First-principles data

When a Zn atom (with a share of the trapped electrons; neighbours O at 1.96, 2.03 and 2.26 Å; nearest metal Zn at 2.76 Å; 1.49 Å from the defect) at an O vacancy (charge 0; the missing O was bonded to 2 In and 2 Zn; nearest metals Zn at 1.5 Å, Zn at 1.9 Å, In at 1.9 Å, In at 2.4 Å and Ga at 3.5 Å) in amorphous InGaZnO4 (cooled at 270 K/ps) is calculated with DFT (r2SCAN) (remark: a learned potential made the glass), the gain of s electrons in the atom's sphere (relative to the same atom without the defect) is 0.05.